DFT results

Ca2Ni4InSi3 (P-4m2), neutral Ca vacancy, 30-atom cell | DFT (r2SCAN) | electronic density of states near the Fermi level (within about 0.4 eV) 0.562 states/eV per atom
SnPS3 (R-3), sheet, 3 layers | rev-vdW-DF2 (remark: doubtful: two programs disagree under rev-vdW-DF2) | electron band mass 1.24 m_e